According to transition-state theory on optB88-vdW//r2SCAN+rVV10, the reaction C4H9S* → C4H8 + S* + H* at a full inhibitor layer of butanethiol (bound by BuSH → C4H9S* + ½ H2; 5.3 per nm²) on (2×1) oxygen-covered W(110) surface (½ ML in threefold sites) (1.70 nm² supercell) (remark: r2SCAN+rVV10 missed its lab check on layers' densities and losses; a higher saddle may lie on the way; the loss may only thin the layer; with estimated vibrations) has a log₁₀ of the net reaction rate per surface site (s⁻¹) at 150 °C, side reactions ignored of -6.3, a log₁₀ of the net reaction rate per surface site (s⁻¹) at 250 °C, side reactions ignored of -2.5, a log₁₀ of the net reaction rate per surface site (s⁻¹) at 350 °C, side reactions ignored of 0.1 and a log₁₀ of the net reaction rate per surface site (s⁻¹) at 450 °C, side reactions ignored of 2.0.
According to r2SCAN+rVV10, MoOCl4 adsorbed on a full inhibitor layer of 3-hexyne (bound by hexyne → C6H9* + ½ H2; 2.8 per nm²), less one molecule per cell, on bare TiN(100) (1.78 nm² cell) (remark: its electronic state is in doubt) has a closest approach of the molecule's Cl to any surface Ti atom of 2.39 Å, a closest approach of the molecule's O to any surface Ti atom of 1.76 Å, a Mo height of the precursor above the pristine layer's top heavy atom of -2.4 Å and a net Bader charge on the adsorbed molecule of -1.82 e.